PET-MAD-S 1.6 (machine-learned potential) predicts that F4SrZn [No. 63] has a shear modulus (Hill average) of 25.87 GPa, a Young's modulus (Hill average) of 67.76 GPa, a Poisson's ratio (Hill average) of 0.310, a longitudinal speed of sound in a polycrystal of 4.557 km/s, a transverse speed of sound in a polycrystal of 2.393 km/s and an elastic Debye temperature of 330.4 K.

MACE-MPA-0 (machine-learned potential) predicts that Al2AsP [No. 31] has a shear modulus (Hill average) of 36.91 GPa, a Young's modulus (Hill average) of 97.02 GPa, a Poisson's ratio (Hill average) of 0.314, a Vickers hardness (empirical estimate) of 5.573 GPa, a longitudinal speed of sound in a polycrystal of 6.737 km/s and a transverse speed of sound in a polycrystal of 3.506 km/s.

PET-OMAD-S (machine-learned potential) predicts that NbVRu3Si2 [R3m] has a shear modulus (Hill average) of 98.82 GPa, a Young's modulus (Hill average) of 259.1 GPa, an elastic constant C11 of 372.1 GPa, an elastic constant C12 of 161.6 GPa, an elastic constant C13 of 158.1 GPa and an elastic constant C33 of 356.9 GPa.

DFT-PBEsol gives N5Sc4Y [No. 87] a shear modulus (Hill average) of 152.1 GPa, a Young's modulus (Hill average) of 364.1 GPa, an elastic constant C11 of 404.9 GPa, an elastic constant C12 of 99.56 GPa, an elastic constant C13 of 99.15 GPa and an elastic constant C33 of 395.6 GPa.

EAM (force field) predicts that Pd3Ta [No. 59] (constrained to the TaNi3 lattice) has a shear modulus (Hill average) of 127.9 GPa, a Young's modulus (Hill average) of 360.9 GPa, a Poisson's ratio (Hill average) of 0.411, a longitudinal speed of sound in a polycrystal of 6.964 km/s, a transverse speed of sound in a polycrystal of 2.711 km/s and an elastic Debye temperature of 400.4 K.

DFT-PBEsol predicts that GaMn6Si5Zr [No. 187] has a shear modulus (Hill average) of 123.2 GPa, a Young's modulus (Hill average) of 297.4 GPa, an elastic constant C11 of 311.2 GPa, an elastic constant C12 of 83.60 GPa, an elastic constant C13 of 81.47 GPa and an elastic constant C33 of 423.8 GPa.

DFT (LDA) predicts that CdHg2La [No. 225] (constrained to the LaHg2Tl lattice) has a shear modulus (Hill average) of 15.47 GPa, a Young's modulus (Hill average) of 42.55 GPa, an elastic constant C11 of 75.21 GPa, an elastic constant C12 of 48.01 GPa, an elastic constant C44 of 16.85 GPa and a Poisson's ratio (Hill average) of 0.376.

EAM (force field) gives AlMgZr6 [No. 65] (Cmmm ordering) a shear modulus (Hill average) of 27.36 GPa, a Young's modulus (Hill average) of 74.89 GPa, a highest zone-centre vibration of the computed cell of 301.7 cm⁻¹, an energy relative to the P4/mmm order of -3.031 meV/atom, a Poisson's ratio (Hill average) of 0.368 and a longitudinal speed of sound in a polycrystal of 4.870 km/s.

PET-OMat-S (machine-learned potential) gives ScSiGe [Cmcm] a shear modulus (Hill average) of 44.61 GPa, a Young's modulus (Hill average) of 112.6 GPa, a Poisson's ratio (Hill average) of 0.262, a longitudinal speed of sound in a polycrystal of 5.532 km/s, a transverse speed of sound in a polycrystal of 3.142 km/s and an elastic Debye temperature of 398.0 K.

DFT-PBEsol predicts that O6PPdSr [No. 149] has a shear modulus (Hill average) of 54.32 GPa, a Young's modulus (Hill average) of 141.6 GPa, an elastic constant C11 of 254.6 GPa, an elastic constant C12 of 117.9 GPa, an elastic constant C13 of 65.53 GPa and an elastic constant C33 of 141.1 GPa.

PET-OMat-S (machine-learned potential) predicts that Hf2CrN [P63/mmc] (remark: not the ground state) has a shear modulus (Hill average) of 72.43 GPa, a Young's modulus (Hill average) of 183.7 GPa, an elastic constant C11 of 241.6 GPa, an elastic constant C12 of 93.49 GPa, an elastic constant C13 of 64.16 GPa and an elastic constant C33 of 261.4 GPa.

MACE-MPA-0 (machine-learned potential) predicts that V2N [I41/amd] has a shear modulus (Hill average) of 62.79 GPa, a Young's modulus (Hill average) of 170.1 GPa, an elastic constant C11 of 381.1 GPa, an elastic constant C12 of 180.8 GPa, an elastic constant C13 of 145.5 GPa and an elastic constant C33 of 189.9 GPa.

PET-OMat-S (machine-learned potential) gives Co2FeGa [No. 225] a shear modulus (Hill average) of 85.51 GPa, a Young's modulus (Hill average) of 223.4 GPa, an elastic constant C11 of 252.3 GPa, an elastic constant C12 of 162.5 GPa, an elastic constant C44 of 131.4 GPa and a Poisson's ratio (Hill average) of 0.306.

DFT (r2SCAN) gives Al4InP4Sb [No. 44] (constrained to the InAl4P4As lattice) a shear modulus (Hill average) of 41.77 GPa, a Young's modulus (Hill average) of 109.4 GPa, a Poisson's ratio (Hill average) of 0.309, a longitudinal speed of sound in a polycrystal of 6.527 km/s and a transverse speed of sound in a polycrystal of 3.429 km/s.

PET-OMat-S (machine-learned potential) gives Ge4N8SiSn [No. 82] a shear modulus (Hill average) of 85.29 GPa, a Young's modulus (Hill average) of 220.6 GPa, an elastic constant C11 of 246.7 GPa, an elastic constant C12 of 143.2 GPa, an elastic constant C13 of 142.1 GPa and an elastic constant C33 of 253.3 GPa.

PET-MAD-S 1.6 (machine-learned potential) predicts that BaGa2GeZn [No. 119] has a shear modulus (Hill average) of 28.12 GPa, a Young's modulus (Hill average) of 71.57 GPa, an elastic constant C11 of 75.93 GPa, an elastic constant C12 of 42.53 GPa, an elastic constant C13 of 37.00 GPa and an elastic constant C33 of 87.21 GPa.